Computed values

1. amorphous WO3, reaction W-O + H2S → W-SH + H-O of one molecule with one W-O bond, at one 1.7 Å bond picked for a low transition state, with the attacked W bonded to 4 O, and the leaving O to 1 W, before the molecule comes: r2SCAN+rVV10 (remark: a learned potential made the glass; its cells are open ones, with large voids) atoms-in-molecules (AIM) charge on the W undergoing attack 2.91 e, Bader charge q(O) of the leaving atom -0.82 e